rutile titania, Fe_Ti defect, charge -2, spin 2, about D2h symmetry, nucleus: Fe with 6 O at 2.04 to 2.10 Å, part of the defect and with the most spin; r2SCAN on HSE06 geometries (remark: transition-metal guests' couplings missed their lab check; the orbital term is left out, and may be large); isotropic ⁵⁷Fe hyperfine coupling constant A_iso -19.0 MHz; anisotropic ⁵⁷Fe hyperfine coupling constant b (A∥ = a + 2b) 4.14 MHz
m-hafnium dioxide, Fe_Hf defect, charge +2, spin 3, about C1 symmetry, nucleus: Fe with 6 O at 1.80 to 2.21 Å, part of the defect and with the most spin; HSE (remark: transition-metal guests' couplings missed their lab check; a lower, rearranged state exists; the orbital term is left out, and may be large); isotropic ⁵⁷Fe hyperfine coupling constant A_iso -9.11 MHz; anisotropic ⁵⁷Fe hyperfine coupling constant b (A∥ = a + 2b) 2.18 MHz
monoclinic zirconium oxide, Fe_Zr defect, charge -1, spin 5/2, about C1 symmetry, nucleus: Fe with 6 O at 1.96 to 2.34 Å, part of the defect and with the most spin; PBEsol on HSE06 geometries (remark: transition-metal guests' couplings missed their lab check; the orbital term is left out, and may be large); isotropic ⁵⁷Fe hyperfine coupling constant A_iso -16.5 MHz; anisotropic ⁵⁷Fe hyperfine coupling constant b (A∥ = a + 2b) 0.06 MHz
elemental silicon, In_Si-Fe_i pair, charge +1, spin 2, about Cs symmetry, nucleus: Fe with 9 Si at 2.41 to 2.85 Å and 1 In at 2.77 Å, part of the defect and with the most spin; DD-PBE0 on HSE06 geometries (remark: transition-metal guests' couplings missed their lab check; the orbital term is left out, and may be large); isotropic ⁵⁷Fe hyperfine coupling constant A_iso -9.61 MHz; anisotropic ⁵⁷Fe hyperfine coupling constant b (A∥ = a + 2b) 1.75 MHz
gallium(III) nitride, Fe_Ga defect, charge 0, spin 5/2, about C3v symmetry, nucleus: Fe with 4 N at 1.96 to 1.97 Å, part of the defect and with the most spin; DD-PBE0 on HSE06 geometries (remark: transition-metal guests' couplings missed their lab check; the orbital term is left out, and may be large); isotropic ⁵⁷Fe hyperfine coupling constant A_iso -14.6 MHz; anisotropic ⁵⁷Fe hyperfine coupling constant b (A∥ = a + 2b) 0.04 MHz
alpha-Al2O3 (R-3c), Fe on Al's site, charge +1, spin 1, about C1 symmetry, nucleus: Fe with 6 O at 1.84 to 1.92 Å, part of the defect and with the most spin; PBEsol on HSE06 geometries (remark: transition-metal guests' couplings missed their lab check; the orbital term is left out, and may be large); isotropic ⁵⁷Fe hyperfine coupling constant A_iso -14.4 MHz; anisotropic ⁵⁷Fe hyperfine coupling constant b (A∥ = a + 2b) 11.2 MHz
β-Si3N4 (P63/m), interstitial Fe, charge +2, spin 2, about Ci symmetry, nucleus: Fe with 6 N at 2.38 Å, part of the defect and with the most spin; DD-PBE0 on HSE06 geometries (remark: transition-metal guests' couplings missed their lab check; the orbital term is left out, and may be large); isotropic ⁵⁷Fe hyperfine coupling constant A_iso -16.2 MHz; anisotropic ⁵⁷Fe hyperfine coupling constant b (A∥ = a + 2b) 5.78 MHz
low quartz (silicon dioxide), Fe_i defect, charge +1, spin 3/2, about C2 symmetry, nucleus: Fe with 4 O at 2.11 Å, part of the defect and with the most spin; r2SCAN on HSE06 geometries (remark: transition-metal guests' couplings missed their lab check; the orbital term is left out, and may be large); isotropic ⁵⁷Fe hyperfine coupling constant A_iso -31.4 MHz; anisotropic ⁵⁷Fe hyperfine coupling constant b (A∥ = a + 2b) -1.38 MHz